Calculated properties

Task: estimate the ωB97M-V//ωB97X-D3(BJ) result for gaseous TiOF2 (name: difluorooxotitanium).
Answer: Ti 3d contribution to the orbital occupied by the extra electron at the optimized anion geometry 69 %, Ti 4s contribution to the orbital occupied by the extra electron at the optimized anion geometry 25 % and √⟨r²⟩ of the excess-electron orbital at the anion's equilibrium structure 1.4 angstrom

Task: estimate the rev-vdW-DF2 result for CH3F(ads) → CH3(ads) + F(ads) on the Mo(111) surface (remark: this method missed its lab check).
Answer: ETS − EIS, with the adsorbed reactant as initial state 0.64 eV and transition-state energy relative to the gas-phase reactant 0.24 eV

Task: estimate the rev-vdW-DF2 result for 1,3-dimethylimidazol-2-ylidene adsorbed on TiN(111), with a full layer of O in the places of the next N (undissociated, 1.08 molecules/nm²) (remark: an idealized termination; a bond of the surface opens).
Answer: shortest bond length between an C atom of the adsorbate and an Ti atom of the surface 2.16 angstrom

Task: estimate the r²SCAN result for C in fcc Rh (at the Σ5 (001) twist GB) (solute coverage of 1.38 nm⁻²) (remark: this method missed its lab check).
Answer: strongest-binding-site segregation energy, relative to the most stable site in bulk Rh (negative if bound) -0.58 eV

Task: estimate the HSE06//r2SCAN+rVV10 result for the reaction O(surface) + 2 HF(g) → 2 F(surface) + H2O(g) on rearranged form of fluorinated rutile TiO2(110), with terminal F and bridging F, after replacing 3.5 O per nm² by 2 F each (1.15 nm² cell) (remark: not checked against measurements; a rebuilt layer, which a real surface needn't reach; sensitive to the slab's thickness).
Answer: average reaction energy from zero to this coverage -0.81 eV and avg. reaction energy, initial coverage 2.6 nm⁻², final coverage as stated -0.56 eV

Task: estimate the ωB97M-V//r2SCAN+rVV10 result for the reaction O-H* + Ru(EtCp)2 → O-Ru(EtCp)* + EtCpH (Ru(EtCp)2 = bis(ethylcyclopentadienyl)ruthenium) at a full inhibitor layer of benzoic acid (bound by PhCOOH + OH* → C7H5O2* + H2O; 0.7 per nm²) on methylated amorphous SiO2 as a model for SiOCH, with 2.8 Si–CH3 nm⁻² and 1.4 OH nm⁻² (simulation cell cross-section 1.45 nm²) (remark: not checked against measurements; one patch of a glass that a learned potential made; the slab may have a lower form).
Answer: ΔEr for forming the adsorbed products from the non-interacting reactants 1.11 eV

Task: estimate the optB88-vdW//r2SCAN+rVV10 result for (tert-butylimido)tris(dimethylamido)tantalum adsorbed on a full inhibitor layer of (dimethylamino)trimethylsilane (bound by SiMe3(NMe2) → SiC5H14N* + ½ H2; 2.0 per nm²), less one molecule per cell, on bare W(110) (1.48 nm² cell) (remark: not checked against measurements).
Answer: molecular E_ads, negative for exothermic adsorption -1.79 eV

Task: estimate the B3LYP-D4/C-PCM result for H3O⁺-assisted cleavage of the Ti–N bond in Ti(OH)3-NHTi(OH)3 (a model cluster for the oxidized titanium nitride surface) by HF in water (1 M pre-complexed etchant, +3 explicit H2O, new metal-ligand bond forms first) (remark: this method missed its lab check; the metal has fewer neighbors than in many solids, so may react far more easily than its film; the metal may hold too few waters; ωB97M-V's barriers on metals are below measured ones; forms with a further bridge, which can be much lower, were left out).
Answer: increase in Gibbs energy at 25 °C across the pair of points setting the barrier in ωB97M-V 23.6 kJ/mol

Q: What does DD-PBE0 on r2SCAN+rVV10 geometries give for a rutile cell of 16 TiO2 formula units with 1 O replaced with N and 1 H inserted interstitially (lowest-energy configuration in the search, zero-stress geometry, symmetry Cm) (remark: not checked against measurements; the rutile cell can't hold a distortion that may lower it)?
A: The calculated electronic band gap is 3.1 eV.

Q: What does PBEsol + dilute-defect thermodynamics give for a lanthanum self-interstitial in lanthanum disilicide (I4_1/amd, tetragonal) (remark: not checked against measurements; may not be converged with the cell's size)?
A: The effective defect formation energy in the stoichiometric compound at low temperature is 7.17 eV.

Q: What does HSE06-D3(BJ)//r2SCAN+rVV10 give for the reaction GeH4 → GeH3* + H* on clean (100) surface of Si0.5Ge0.5 with p(2×2) ordering of buckled dimers (simulation cell cross-section 1.22 nm²) (remark: r2SCAN+rVV10 missed its lab check on barriers; a lower path may exist; one random arrangement of the alloy)?
A: The activation barrier from the adsorbed state is 0.54 eV and the saddle-point energy relative to the isolated reactants is -0.07 eV.

Q: What does harmonic transition-state theory on optB88-vdW//rev-vdW-DF2 give for the reaction Ti(cyclo[CCHCHCHCH])Cl3* → TiCl3* + cyclo[CCHCHCHCH]* on Al-terminated γ-TiAl(110) (remark: the same calculation in rev-vdW-DF2 missed its lab check on barriers)?
A: The log₁₀ of the forward rate constant kf (s⁻¹) at 200 °C is 7.3, the log₁₀ of the forward rate constant kf (s⁻¹) at 300 °C is 8.3, the log₁₀ of the forward rate constant kf (s⁻¹) at 400 °C is 9.0 and the log₁₀(k_−1/s⁻¹), reverse step, per site with θ = 1 for each reacting adsorbate, T = 300 °C is 11.7.

Q: What does r2SCAN+rVV10 with HSE06 band edges + a hydrogenic model with r2SCAN's band mass give for nitrogen replacing tellurium in rhombohedral antimony telluride (Wyckoff 6c, CN = 3 (Sb), d_avg = 3.00 Å, growth conditions minimizing the formation energy, with μ_N − μ_N(element) = -1.03 eV and μ_Te − μ_Te(element) = -0.22 eV) (remark: an unsure finite-size correction; not checked against measurements)?
A: The defect formation energy at the valence band maximum (q = 0) is 3.01 eV.

Task: estimate the PBE0-D3(BJ)//ωB97X-D3(BJ) result for the product-side complex on the gas-phase pathway from SiCl3(CH2CH2CH3) + Si(O)(OSiH3)3 to SiCl3(CHCH2CH3) + Si(OH)(OSiH3)3 (doublet; second reactant: a molecular model of a non-bridging oxygen, which is an Si-O radical; surface modeled: silica) (remark: not checked against measurements).
Answer: enthalpy at 298 K with respect to the infinitely separated reactants -129.5 kJ/mol

Q: What does r²SCAN give for PdYGe (Imm2, orthorhombic) (structure optimized with r2SCAN, axes chosen so that b > c > a)?
A: The Sharvin conductance per unit area through the (111) plane is 0.376 ×10¹⁵ S/m².

Task: estimate the transition-state theory on r2SCAN+rVV10 result for a lone Mo adatom on the Cu-alloyed Ta(110) surface, with Cu in 25% of top-layer sites (remark: not checked against measurements; the added element's arrangement is assumed; the prefactor is assumed, and may be tenfold off).
Answer: kex per path, adatom ↔ surface atom (T = 25 °C) 740 s⁻¹, kex per path, adatom ↔ surface atom (T = 100 °C) 70000 s⁻¹, kex per path, adatom ↔ surface atom (T = 250 °C) 1.3e+07 s⁻¹ and kex per path, adatom ↔ surface atom (T = 400 °C) 2.3e+08 s⁻¹

Task: estimate the r2SCAN+rVV10 result for an N atom (in C4H12NSi; bonded to 2 C and Si, and to Al of the surface) of the adsorbed product of the step SiMe2(NMe2)2 → SiMe2(NMe2)* + NMe2* on clean α-Al2O3(0001) (surface concentration Γ = 0.73 nm⁻²) (remark: the product may have lower forms).
Answer: bond length d(N-C) 1.49 angstrom, bond length d(N-Si) 1.87 angstrom, interatomic distance of the N-Al bond (adsorbate to substrate) 1.97 angstrom and height along the surface normal, measured from the adsorbate-free slab's topmost heavy atom 2.1 angstrom

Task: estimate the HSE06-D3(BJ)//r2SCAN+rVV10 result for the etch step (*Ge)GeF3 + HCl(g) → *GeH + GeClF3(g) (HCl breaking the last Ge-Ge back bond; once the site has reacted with 2 HF) on hydrogen-passivated Ge(100)-2×1 surface with one hydrogen atom on each dimer atom (supercell cross-section 1.28 nm²) (remark: r2SCAN+rVV10 missed its lab check on barriers; may include the relief of strain in an etched pit; other bonds change too).
Answer: ΔE‡_rev (from an intermediate) 0.63 eV

Q: What does PBE0-D3(BJ) on r2SCAN+rVV10 geometries give for the reaction Si-O + HF → Si-F + H-O of one molecule with one Si-O bond in SiOCN glass (H atomic fraction 11%, model stoichiometry Si40O40N18C10H14) (local geometry of one site selected for a low transition state: Si–O 1.63 Å, Si–O–Si 144°, 4 O nearest neighbours at the attacked Si, 2 Si at the leaving O) (remark: the glass is a bond-switching model)?
A: The calculated E_LUMO − E_HOMO at Γ for the starting cell without the molecule is 6.46 eV, the calculated zone-center band gap of the supercell with the intact molecule next to the reaction site is 6.49 eV, the calculated transition-state band gap at Γ is 6.44 eV and the calculated HOMO–LUMO gap of the product cell at Γ is 6.45 eV.

Task: estimate the r2SCAN+rVV10 result for N on S's site in free-standing monolayer MoS2 (2H) under 2% biaxial compression (remark: not checked against measurements).
Answer: neutral formation energy with elemental references N2 gas and α-sulfur 1.75 eV

Q: What does r2SCAN+rVV10 give for tellurium-doped Hf0.5Zr0.5O2, antipolar orthorhombic phase (Pbca), dopant concentration 6.25% of cation sites (fully relaxed, single Hf15Zr15Te2O64 SQS) (remark: not checked against measurements)?
A: The min(apc, bpc, cpc) is 5.031 angstrom, the intermediate pseudocubic lattice constant is 5.086 angstrom and the largest pseudocubic lattice parameter is 5.256 angstrom.

Q: What does HSE06 on r2SCAN+rVV10 geometries give for Lu,Ta co-doped antipolar orthorhombic Pbca ZrO2 with 3.12% Lu and 3.12% Ta on the cation sites (fully relaxed, single Zr30LuTaO64 SQS) (remark: not checked against measurements)?
A: The energy relative to the polar orthorhombic Pca2_1 phase is -7.8 meV per formula unit.

Q: What does transition-state theory on optB88-vdW//r2SCAN+rVV10 give for tetrakis(dimethylamido)hafnium adsorbed on a full inhibitor layer of trichloro(propyl)silane (bound by Si(nPr)Cl3 → SiC3H7Cl* + 2 Cl*; 1.3 per nm²), less one molecule per cell, on bare Ru(0001) (1.57 nm² cell, gas at 10 Pa) (remark: not checked against measurements; the inhibitors move aside, over an unknown barrier; with estimated vibrations)?
A: The lg θeq for molecular adsorption at 250 °C, with no reactions considered is 0.0.

Task: estimate the scalar-relativistic r2SCAN result for the Xe + Hf system (two neutral atoms in free space) (lowest-energy state found, μ > 0 for Hf(δ+) polarity).
Answer: dipole moment at a separation of 0.9 Å -3.94 D, dipole moment at a separation of 1 Å -3.17 D, dipole moment at a separation of 1.1 Å -2.11 D, dipole moment at a separation of 1.2 Å -1.29 D, dipole moment at a separation of 1.3 Å -1.03 D and dipole moment at a separation of 1.4 Å -0.40 D

Task: estimate the LAK on r2SCAN geometries result for SiGe (F-43m) at 6.25% N occupancy of the Ge site (1.5×10²¹ N atoms per cm³) (ordered alloy host, periodically repeated neutral impurities of 3m point symmetry, r2SCAN lattice of the dopant-free host, spin-orbit coupling not included) (remark: not checked against measurements; another form is close in energy, and other methods may prefer it; other states lie between the host-like edges).
Answer: calculated dopant-induced band-gap change ΔEg between host-derived band edges -0.008 eV

Task: estimate the transition-state theory with Eckart tunneling on r2SCAN-D4//ωB97X-D3(BJ) result for the gas-phase silylation Sc(MeCp)3 + SiH4 → Sc(MeCp)2(SiH3) + MeCpH (MeCpH: 1-methylcyclopentadiene) (remark: not checked against measurements).
Answer: log10 k at 100 °C (high-pressure limit, k in cm³ molecule⁻¹ s⁻¹) -24.0, log10 k at 200 °C (high-pressure limit, k in cm³ molecule⁻¹ s⁻¹) -21.8, log10 k at 300 °C (high-pressure limit, k in cm³ molecule⁻¹ s⁻¹) -20.3 and log10 k at 400 °C (high-pressure limit, k in cm³ molecule⁻¹ s⁻¹) -19.2

Q: What does HSE06 on r2SCAN+rVV10 geometries give for the (010) 180° domain wall in orthorhombic Pca21 ZrO2 (with the tetragonal pattern reversed and the polar layers in register, which is locally Pbca, strained across the polar axis by 0% along a and -3% along b) (remark: not checked against measurements)?
A: The calculated electronic band gap (of a single domain, on the supercell's k-mesh) is 5.5 eV, the calculated electronic band gap (with the walls, on the supercell's k-mesh) is 5.4 eV, the valence band edge relative to the single-domain value is -0.01 eV and the conduction band edge relative to a single domain's is -0.04 eV.

Q: What does a collision-limit estimate on ωB97M(2)//PBE0-D3(BJ) give for the gas-phase reaction [SiH2]2 → 2 SiH2 (remark: not checked against measurements)?
A: The log10 k∞ (s⁻¹), upper bound, 200 °C is -9.7, the log10 k∞ (s⁻¹), upper bound, 300 °C is -5.1 and the log10 k∞ (s⁻¹), upper bound, 400 °C is -1.9.

Q: What does r²SCAN give for copper (Fm-3m, cubic) (equitriaxial tensile stress state)?
A: The change in volume at 0.8% average linear strain is 2.4 %, the change in volume at 2% average linear strain is 6.1 %, the change in volume at 4% average linear strain is 12.5 %, the change in volume at 6% average linear strain is 19.1 %, the change in volume at 8% average linear strain is 26.0 % and the change in volume at 10% average linear strain is 33.1 %.

Q: What does r²SCAN give for an In atom (bonded to 5 O; 2.65 Å from the defect) at interstitial H (charge -1; as a hydroxyl; nearest metals Zn at 2.5 Å, In at 2.7 Å, Zn at 2.7 Å, Ga at 3.0 Å and Zn at 3.2 Å) in low-density a-InGaZnO4 (ρ = 5.24 g/cm³) (remark: not checked against measurements; a learned potential made the glass; metals trap two of the electrons, and in HSE06 such forms are almost never as stable as charge +1; includes a lasting rearrangement of the glass; without the cell's charged background, about 0.2 eV higher per unit of positive charge; with the core hole its sign may differ)?
A: The initial-state In 1s core-level binding energy shift relative to the In average in the defect-free film is -0.25 eV and the change in the atom's initial-state In 1s binding energy on introducing the defect is 0.18 eV.

Task: estimate the r2SCAN + harmonic transition-state theory result for O vacancy in the vicinity of the a-SiO2/a-HfO2 interface (5.5 Å into the amorphous HfO2 from interface 1, total charge +2, reaction: H in the O vacancy + H on a nearby anion → the vacancy + H2) (remark: one path at one site in one model; the products have a lower arrangement; only H's modes are counted; no tunnelling; not checked against measurements).
Answer: hydrogen/deuterium rate ratio of the back reaction at 125 °C 1.9 and hydrogen/deuterium rate ratio of the back reaction at 400 °C 1.8

Q: What does ωB97M-V//PBE0-D3(BJ) give for the gas-phase reaction Ti(NMe2)4(PMe3) → Ti(NMe2)4 + PMe3 (remark: not checked against measurements)?
A: The bond-breaking enthalpy at 298 K is 18.5 kJ/mol, the reaction Gibbs free energy at 298 K and 1 bar is -35 kJ/mol, the reaction Gibbs free energy at 500 K and 1 bar is -72 kJ/mol and the reaction Gibbs free energy at 700 K and 1 bar is -107 kJ/mol.